First-principles data

rhombohedral PbGe₃S₂Te₂ (R3̄m, No. 166)
functional: MACE-MPA-0 (machine-learned potential)
VRH shear modulus G: 18.46 GPa
VRH Young's modulus: 49.47 GPa
elastic stiffness c11: 70.24 GPa
elastic stiffness c12: 43.00 GPa
elastic stiffness c13: 41.37 GPa
elastic stiffness c33: 71.20 GPa

tetragonal Co₂PtNi₂Al₅ (P4mm, No. 99)
functional: SevenNet-l3i5 (machine-learned potential)
VRH shear modulus G: 46.15 GPa
VRH Young's modulus: 126.9 GPa
elastic stiffness c11: 207.5 GPa
elastic stiffness c12: 149.5 GPa
elastic stiffness c13: 154.7 GPa
elastic stiffness c33: 188.5 GPa

tetragonal Fe₆GaIn (P4/mmm, No. 123), on the lattice of Fe6GaAl
functional: SevenNet-0 (machine-learned potential)
VRH shear modulus G: 58.27 GPa
VRH Young's modulus: 158.0 GPa
elastic stiffness c11: 214.8 GPa
elastic stiffness c12: 162.0 GPa
elastic stiffness c13: 166.1 GPa
elastic stiffness c33: 227.9 GPa

orthorhombic V₄WCr₃N₄ (Amm2, No. 38)
functional: MACE-MPA-0 (machine-learned potential)
VRH shear modulus G: 84.58 GPa
VRH Young's modulus: 214.1 GPa
Hill-averaged Poisson ratio: 0.266
longitudinal wave speed cL in a polycrystal: 5.697 km/s
speed of sound (shear waves, polycrystal): 3.219 km/s
Debye temperature ΘD from the average sound velocity: 492.1 K

antiperovskite Sr₃SnO
functional: AM05
VRH shear modulus G: 37.75 GPa
VRH Young's modulus: 89.22 GPa
elastic stiffness c11: 92.09 GPa
elastic stiffness c12: 24.02 GPa
elastic stiffness c44: 40.45 GPa
Hill-averaged Poisson ratio: 0.182

trigonal TeBiCl (P3m1, No. 156)
functional: r2SCAN+D3(BJ)
VRH shear modulus G: 12.92 GPa
VRH Young's modulus: 32.62 GPa
elastic stiffness c11: 57.91 GPa
elastic stiffness c12: 15.97 GPa
elastic stiffness c13: 13.02 GPa

hexagonal LaFe₂Pb (P6₃/mmc, No. 194)
functional: MACE-MPA-0 (machine-learned potential)
VRH shear modulus G: 19.43 GPa
VRH Young's modulus: 52.12 GPa
elastic stiffness c11: 119.5 GPa
elastic stiffness c12: 88.18 GPa
elastic stiffness c13: 19.75 GPa
elastic stiffness c33: 61.94 GPa

tetragonal Hf₂Cu₂AlSiAs₂ (P4̄m2, No. 115)
functional: PET-OMat-S (machine-learned potential)
VRH shear modulus G: 53.46 GPa
VRH Young's modulus: 139.6 GPa
elastic stiffness c11: 188.3 GPa
elastic stiffness c12: 110.1 GPa
elastic stiffness c13: 87.07 GPa
elastic stiffness c33: 148.4 GPa

cubic NaBi₂ (Fd3̄m, No. 227)
functional: MACE-MPA-0 (machine-learned potential)
VRH shear modulus G: 7.14 GPa
VRH Young's modulus: 19.88 GPa
elastic stiffness c11: 36.16 GPa
elastic stiffness c12: 27.82 GPa
elastic stiffness c44: 10.24 GPa
Hill-averaged Poisson ratio: 0.392

rhombohedral Zn₄STe₃ (R3m, No. 160)
functional: PBEsol
VRH shear modulus G: 24.93 GPa
VRH Young's modulus: 64.87 GPa
elastic stiffness c11: 92.07 GPa
elastic stiffness c12: 37.19 GPa
elastic stiffness c13: 32.20 GPa

tetragonal TiV₂Cu (P4mm, No. 99)
functional: PET-OMat-S (machine-learned potential)
VRH shear modulus G: 40.83 GPa
VRH Young's modulus: 111.3 GPa
elastic stiffness c11: 194.4 GPa
elastic stiffness c12: 121.7 GPa
elastic stiffness c13: 108.7 GPa
elastic stiffness c33: 166.0 GPa

tetragonal YHfZr₆Cu₄ (I4mm, No. 107)
functional: MACE-MPA-0 (machine-learned potential)
VRH shear modulus G: 42.75 GPa
VRH Young's modulus: 112.2 GPa
elastic stiffness c11: 148.2 GPa
elastic stiffness c12: 71.71 GPa
elastic stiffness c13: 83.48 GPa
elastic stiffness c33: 121.7 GPa

CdCr2VO6 (R3)
functional: SevenNet-0 (machine-learned potential)
VRH shear modulus G: 50.80 GPa
VRH Young's modulus: 138.6 GPa
elastic stiffness c11: 253.3 GPa
elastic stiffness c12: 163.5 GPa
elastic stiffness c13: 124.6 GPa
elastic stiffness c33: 217.6 GPa

orthorhombic Hg₆S₅Se (C222, No. 21)
functional: PET-OMat-S (machine-learned potential)
VRH shear modulus G: 17.03 GPa
VRH Young's modulus: 45.66 GPa
Hill-averaged Poisson ratio: 0.340
longitudinal wave speed cL in a polycrystal: 3.119 km/s
speed of sound (shear waves, polycrystal): 1.535 km/s
Debye temperature ΘD from the average sound velocity: 169.7 K

Si3O4 (Pbam)
functional: PBEsol
VRH shear modulus G: 108.4 GPa
VRH Young's modulus: 263.0 GPa
Hill-averaged Poisson ratio: 0.213
longitudinal wave speed cL in a polycrystal: 9.213 km/s
speed of sound (shear waves, polycrystal): 5.562 km/s
Debye temperature ΘD from the average sound velocity: 848.7 K

monoclinic K₂PbCd₂Te₄ (C2/m, No. 12)
functional: MACE-MPA-0+D3(BJ) (machine-learned potential)
VRH shear modulus G: 10.71 GPa
VRH Young's modulus: 27.34 GPa
Hill-averaged Poisson ratio: 0.276
longitudinal wave speed cL in a polycrystal: 2.516 km/s
speed of sound (shear waves, polycrystal): 1.399 km/s
Debye temperature ΘD from the average sound velocity: 142.6 K